First-principles data

CuMnSSe (R3m, rhombohedral); r²SCAN; mean Bader basin volume (Cu) 14.1 Å³; mean Bader basin volume (Mn) 13.6 Å³; mean Bader basin volume (Se) 28.0 Å³; mean Bader basin volume (S) 26.7 Å³
B₂O₆SrTi (R-3, rhombohedral); r²SCAN; mean Bader basin volume (Sr) 16.8 Å³; mean Bader basin volume (Ti) 6.8 Å³; mean Bader basin volume (B) 1.6 Å³; mean Bader basin volume (O) 14.3 Å³
Nb₂MnIr₅ intermetallic (Amm2, orthorhombic); r²SCAN; mean Bader basin volume (Nb) 11.6 Å³; mean Bader basin volume (Mn) 10.2 Å³; mean Bader basin volume (Ir) 17.0 Å³
BaAg9In2 (R-3m); r²SCAN; mean Bader basin volume (Ba) 25.3 Å³; mean Bader basin volume (Ag) 19.9 Å³; mean Bader basin volume (In) 24.4 Å³